Calculations on a neutral native silicon interstitial in Hf3Co2NiSi3 (P3m1) (36-atom host supercell, chemical potentials taken from the elemental phases) with DFT-r2SCAN yield an E_f of -1.05 eV. Calculations on the (101) facet of YV2Al4 (I4/mmm) (t_film = 12.3 Å) with SOGGA (remark: doubtful: it includes the strain energy of another functional's geometry) yield a γ_surf of 2.05 J m⁻². With PET-MAD-S 1.6 (machine-learned potential), we obtain for a neutral copper vacancy (site 2 of 3) in η2-AlCu (C2/m) (Al-rich case, periodic cell with 30 atoms) an E_f of 0.65 eV. With DFT-HSE06, we obtain for a neutral astatine vacancy in MnAt2 (C2/m) (cell size N_atoms = 36) (remark: doubtful: differences from other cells or methods may come from unequal k-meshes, smearings or other settings) a calculated largest energy gap near the Fermi level of 2.462 eV and a net spin magnetisation per cell of 0.996 μ_B. With DFT-PBEsol, we obtain for YScPd (Pnma) a lowest zone-center optical phonon frequency (negative if imaginary) of 61.70 cm^-1. With DFT-HSE06, we obtain for a neutral arsenic vacancy (site 2 of 7) in In3GaAl3As7 (Imm2) (cell size N_atoms = 28) a calculated largest energy gap near the Fermi level of 0.535 eV and a calculated gap between the highest occupied and lowest unoccupied levels of 0.000 eV. Calculations on Sr4CaZn (P4/mmm) with DFT-PBEsol yield a mean atomic volume of 41.6 A^3/atom. Calculations on the (010) surface of MnFeGe (Pmmn) (9.4 Å film) with DFT-HSE06 yield a N(E) within ~0.2 eV of E_F of 0.342 states/eV per atom, a spin polarisation in the vicinity of the Fermi level of -3.47 % and a largest on-site spin moment of 4.234 μ_B. With DFT-PBEsol, we obtain for a neutral Sr vacancy in Sr2IrInO6 (C2/m) (30-atom cell) a N(E) within ~0.4 eV of E_F of 0.383 states/eV per atom, a spin polarisation in the vicinity of the Fermi level of -34.81 %, a net spin magnetisation per cell of 7.944 μ_B and a largest on-site spin moment of 1.128 μ_B. With HISS, we obtain for the (11-20) facet of CaMg2PBi (P3m1) (t_film = 4.5 Å) a valence band maximum below the vacuum level of 4.88 eV. With DFT-r2SCAN, we obtain for a neutral selenium vacancy in a sheet of WMoS3Se (36-atom host supercell, chemical potentials taken from the elemental phases) an E_f of 2.64 eV. Calculations on a neutral cobalt vacancy in CoSi4 (P3121) (cell size N_atoms = 30) with PBEsol+DMFT yield a maximum PM-phase persistent d-shell moment of 0.061 μ_B and a largest equal-time local magnetic moment of any d shell of 1.309 μ_B.